DFT results

We ran DFT-r2SCAN on La4NiPdN4 [Cmmm] and found that its average bond length from Pd to its 2 closest atoms is 2.084 Å.
We ran DFT-HSE06 on a neutral Zr antisite on the Nb site in ZrTiNbN3 [C2/c, No. 15] (36-atom cell) and found that its electronic density of states near the Fermi level (within about 0.4 eV) is 0.318 states/eV per atom.
We ran r2SCAN+SOC on Ti2Ta2Zn [Fmmm, No. 69] and found that its electronic density of states near the Fermi level (within about 0.2 eV) is 1.200 states/eV per atom.
We ran DFT-PBEsol on CaCo3V4O12 [Im-3, No. 204] and found that its electronic density of states near the Fermi level (within about 0.4 eV) is 0.844 states/eV per atom, its spin polarisation near the Fermi level is -25.76 % and its max. atomic spin moment ms is 1.256 Bohr magnetons.
When ScAg5O9 [P1, No. 1] (far pair) is calculated with AM05, the calculated largest gap near EF is 0.456 eV and the calculated energy gap between occupied and unoccupied states is 0.456 eV.
When InNbO4 [I4_1/a, No. 88] is calculated with BEEF-vdW, the E_f is -2.2 eV per atom.
When Mg2CdHgSe4 [I-4, No. 82] is calculated with GLLB-SC, the calculated band-gap energy is 2.4 eV.
When a (010)-oriented La2Se3 surface [P2_1/m, No. 11] (10.6 Å film) is calculated with DFT-r2SCAN, the VBM depth below vacuum is 5.8 eV.
We ran TASK on N at the O position in KRhO2 [R-3m, No. 166] (12.5% N) (remark: doubtful) and found that its calculated largest gap near EF is 0.722 eV.
We ran DFT-r2SCAN on HfZrIrW3 [R3m, No. 160] and found that its K0 is 238 GPa.
When a neutral Cu-site vacancy (14-fold site) in Cu3ZnAl2 [Imma, No. 74] (24-atom cell) is calculated with HSE03, the electronic density of states near the Fermi level (within about 0.4 eV) is 0.160 states/eV per atom.
When Ca2Cd2P3 [C2/m, No. 12] is calculated with DFT-r2SCAN, the E_f is -0.8 eV per atom.
We ran PET-OMat-S (machine-learned potential) on Br at the I position (site 2 of 4) in CdI3 [C2, No. 5] (1 in 36) (remark: doubtful: it relaxed to a cell whose proportions differ from the given one's by over 8%) and found that its substitution energy is 0.0 eV.
When Rh at the Pt position (site 2 of 2) in SnPt4S10 [P-1, No. 2] (1 in 8) is calculated with DFT-HSE06 (remark: doubtful: it includes the strain energy of another functional's geometry), the substitution energy is 0.5 eV.
When Ga2Te5 [I4/m, No. 87] is calculated with DFT-r2SCAN (remark: doubtful), the harmonic average of the effective mass of holes over crystal directions is 0.470 m0.
When a (101)-oriented MoCo3Al2 surface [P4/mmm, No. 123] (10.5 Å film) is calculated with DFT-HSE06, the electronic density of states near the Fermi level (within about 0.2 eV) is 0.259 states/eV per atom.
When K at the Rb position in alpha-RbN3 (1 in 8) is calculated with DFT-HSE06, the calculated largest gap near EF is 5.514 eV and the calculated energy gap between occupied and unoccupied states is 5.514 eV.
We ran r2SCAN+D3(BJ) on a neutral O interstitial in Sc3PTe [P-1] (30-atom cell) and found that its electronic density of states near the Fermi level (within about 0.4 eV) is 0.692 states/eV per atom.
We ran MACE-MPA-0 (machine-learned potential) on a (110)-oriented CoNiCuAl surface [F-43m, No. 216] (6.0 Å film) and found that its specific surface energy is 1.9 J/m².
When a neutral H-site vacancy in kieserite-type H2MnSeO5 (36-atom cell) is calculated with DFT (LDA) (remark: not the ground state), the total magnetic moment per cell is 19 Bohr magnetons and the max. atomic spin moment ms is 4.740 Bohr magnetons.
When a (001)-oriented WInO4 surface [P2_1/c, No. 14] (8.0 Å film) is calculated with DFT-r2SCAN, the electronic density of states near the Fermi level (within about 0.2 eV) is 0.239 states/eV per atom.
When a (100)-oriented ScTiN surface [Pnma, No. 62] (10.6 Å film) is calculated with HSE03 (remark: doubtful: the cells may differ in a second way, such as a distortion that only some of them made, so their differences needn't come from the stated change), the work function Φ is 3.3 eV.
We ran DFT-PBEsol on Lu substituting for Yb in YbIr2 [Fd-3m] (1 in 8) and found that its electronic density of states near the Fermi level (within about 0.4 eV) is 0.806 states/eV per atom.
When a (001)-cut slab of Hf2IrPd (about 9 Å thick (on the ordered crystal's own axes), with Ni for the outermost Ir) is calculated with HISS, the work function Φ is 3.9 eV.